Crystal, Symmetry, System, Method, Remark, Result, experimental value
trigonal C3HfTi2, P-3m1, -, MACE-MPA-0 (machine-learned potential), -, shear modulus (Hill average) 189.8 GPa; Young's modulus (Hill average) 455.4 GPa; elastic constant C11 488.6 GPa; elastic constant C12 117.2 GPa; elastic constant C13 140.7 GPa; elastic constant C33 503.2 GPa, -
rocksalt stannous selenide, Fm-3m, "(001)-oriented surface, film thickness 8.9 Å", HSE06, "doubtful: the step to a band edge, which was taken from another method's bands, may not hold here", calculated smallest direct gap 0.635 eV, "bulk SnSe (orthorhombic, Pnma): smallest direct gap 1.2 eV (300 K)"
trigonal Cd2MgO6Zn3, P31m, "(10-10)-oriented surface, film thickness 15.3 Å", r2SCAN+D4, -, electron affinity 4.4 eV, -
ordered SnS1.25Te0.25Se0.5, -, atomically thin sheet, PBE, doubtful, work function 5.4 eV, -
monoclinic Ni5Pt3Si8, Pm, "Si(i)^{×}, 32-atom simulation cell, with respect to the elemental phases", PBEsol, doubtful: it includes the strain energy of another functional's geometry, formation energy 1.7 eV, -
vacancy-ordered double perovskite Cs2MoCl6, Fm-3m, "neutral Cs interstitial, 36-atom cell, from the pure elements", PBEsol, doubtful: it includes the strain energy of another functional's geometry, formation energy -2.4 eV, -
monoclinic ordered Cd0.5Zn0.5O, Cm, -, PBEsol, -, formation energy -1.2 eV/atom, -
monoclinic FeH4MnO4, P2/m, "atomically thin sheet, 1-layer slab", HSE06, not the ground state, calculated band gap 1.7 eV, -